Simulation summary

At the ωB97M-V//ωB97X-D3(BJ) level, the gas-phase dissociation P(NH2)(OtBu)2⁻ (in loosely held pieces) → P(OtBu)2⁻ + NH2 (remark: not checked against measurements; the ion is at best metastable) shows a ΔE_diss(0 K) of 2.75 eV.
According to ωB97M-V//ωB97X-D3(BJ), the gas-phase dissociation RhCp(vtms)(CO)⁻ → RhCp(CO)⁻ + SiMe3(vinyl) (vtms: vinyltrimethylsilane) (remark: not checked against measurements) has a ΔE_diss(0 K) of 0.86 eV.
At the ωB97M-V//ωB97X-D3(BJ) level, the gas-phase dissociation La(NH2)(OEt)2⁺ → La(NH2)(OEt)⁺ + OEt (remark: not checked against measurements; a structure keeps a stray imaginary mode) shows a ΔE_diss(0 K) of 1.91 eV.
At the ωB97M-V//ωB97X-D3(BJ) level, the gas-phase reaction AsH2(NiPr2)⁻ → AsH(NiPr2) + H⁻ (remark: not checked against measurements; the ion is at best metastable) shows a ΔE_diss(0 K) of 1.36 eV.